First-principles data

| crystal | space group | system | method | remark | result |
|---|---|---|---|---|---|
| tetragonal In2 La1 Sn1 | P4/mmm | +1.5% biaxial strain in the (110) plane | GGA-PBEsol | doubtful: the k-mesh, or the interpolation on it, may be too coarse | density of states within about 0.2 eV of the Fermi level 0.620 states/eV per atom; mean Fermi velocity 4.827 10⁵ m/s |
| hexagonal Ag1 Ru1 | P-6m2 | on the lattice of CoAg | LDA | - | density of states within about 0.2 eV of the Fermi level 1.331 states/eV per atom; mean Fermi velocity 3.495 10⁵ m/s; largest spin moment on one atom 0.000 μB |
| cubic palladium monosilicide (PdSi) | F-43m | at 12 GPa | GGA-PBE | - | density of states within about 0.2 eV of the Fermi level 0.409 states/eV per atom; mean Fermi velocity 10.28 10⁵ m/s |
| rock-salt YBi | Fm-3m | - | GGA-PBE | - | density of states within about 0.2 eV of the Fermi level 0.151 states/eV per atom; mean Fermi velocity 6.989 10⁵ m/s; Drude plasma energy (mean over directions) 2.426 eV; resistivity times mean free path, ρλ (mean over directions) 59.71 10⁻¹⁶ Ω m² |
| CoPS3 | C2/m | - | LDA | - | density of states within about 0.2 eV of the Fermi level 0.361 states/eV per atom |
| CrNbSe4 | - | sheet | r²SCAN | - | density of states within about 0.2 eV of the Fermi level 0.261 states/eV per atom; spin polarisation near the Fermi level -11.37 %; largest spin moment on one atom 2.602 μB |
| hexagonal As3 Cd4 Cu1 | P-6m2 | at 1 GPa | GGA-PBEsol | - | density of states within about 0.2 eV of the Fermi level 0.333 states/eV per atom |
| Ba2RuTaO6 | Fm-3m | - | revPBE | - | density of states within about 0.2 eV of the Fermi level 0.350 states/eV per atom; spin polarisation near the Fermi level -83.94 %; largest spin moment on one atom 0.761 μB |
| rhombohedral In1 O3 V1 | R3c | -1.2% uniaxial strain along [0001] | GGA-PBEsol | - | density of states within about 0.2 eV of the Fermi level 0.598 states/eV per atom; spin polarisation near the Fermi level 96.21 %; largest spin moment on one atom 1.444 μB; energy relative to the unstrained cell 0.533 meV/atom; uniaxial stress, positive in tension -1.219 GPa |
| tetragonal Al3 La1 Ni1 | I4mm | - | GGA-PBEsol | - | density of states within about 0.2 eV of the Fermi level 0.560 states/eV per atom |
| AlB2-type YB2 | P6/mmm | - | LDA+SOC | - | density of states within about 0.2 eV of the Fermi level 0.334 states/eV per atom; mean Fermi velocity 5.954 10⁵ m/s |
| orthorhombic Si2 Ti1 V1 | Pmmm | - | GGA-PBE | - | density of states within about 0.2 eV of the Fermi level 0.690 states/eV per atom |
| Ba2TiVS6 | P-3m1 | +2.25% biaxial strain in the (0001) plane, other dimensions held | GGA-PBEsol | doubtful | density of states within about 0.2 eV of the Fermi level 0.353 states/eV per atom; energy relative to the unstrained cell 7.384 meV/atom |
| trigonal Al1 As2 B3 N2 | P3m1 | - | GGA-PBEsol | - | density of states within about 0.2 eV of the Fermi level 0.037 states/eV per atom |
| orthorhombic Ga2 Mn1 Ti1 | Cmmm | +1.5% biaxial strain in the (001) plane | GGA-PBEsol | - | density of states within about 0.2 eV of the Fermi level 0.685 states/eV per atom; spin polarisation near the Fermi level 7.82 %; largest spin moment on one atom 2.593 μB; energy relative to the unstrained cell 3.577 meV/atom; mean in-plane stress, positive in tension 2.551 GPa |
| monoclinic Co1 Ge1 Ni1 Si1 | P21 | -1% biaxial strain in the (010) plane | GGA-PBE | - | density of states within about 0.2 eV of the Fermi level 0.473 states/eV per atom; energy relative to the unstrained cell 1.895 meV/atom; mean in-plane stress, positive in tension -2.536 GPa |
| tetragonal Hf1 Nb1 O4 | P-4m2 | - | LDA | - | density of states within about 0.2 eV of the Fermi level 0.648 states/eV per atom |
| orthorhombic Nb1 Sc1 Sn4 | F222 | +2% biaxial strain in the (010) plane | GGA-PBE | - | density of states within about 0.2 eV of the Fermi level 0.492 states/eV per atom; energy relative to the unstrained cell 12.04 meV/atom; mean in-plane stress, positive in tension 4.173 GPa |
| TaTi2RuSi4 | Pmmm | - | MS2 | - | density of states within about 0.2 eV of the Fermi level 0.540 states/eV per atom |
| B2 AgZn | - | +1% uniaxial strain along [111] | GGA-PBEsol | - | density of states within about 0.2 eV of the Fermi level 0.243 states/eV per atom; mean Fermi velocity 14.59 10⁵ m/s; energy relative to the unstrained cell 0.834 meV/atom; uniaxial stress, positive in tension 1.734 GPa |
| cubic elemental tin (Sn) | Fm-3m | +2.4% uniaxial strain along [111], other dimensions held | PW91 | - | density of states within about 0.2 eV of the Fermi level 0.539 states/eV per atom; mean Fermi velocity 14.66 10⁵ m/s |
| hexagonal Co2 Fe1 | P-6m2 | at 4 GPa | LDA | - | density of states within about 0.2 eV of the Fermi level 1.502 states/eV per atom; spin polarisation near the Fermi level 1.26 %; largest spin moment on one atom 1.411 μB |
| Cd5Se2Te3 | R-3m | - | GGA-PBE | - | density of states within about 0.2 eV of the Fermi level 0.298 states/eV per atom |
| Ti3AlN4 | Pm-3m | on the lattice of Sc3AlN4 | WC | - | density of states within about 0.2 eV of the Fermi level 0.474 states/eV per atom; largest spin moment on one atom 0.000 μB |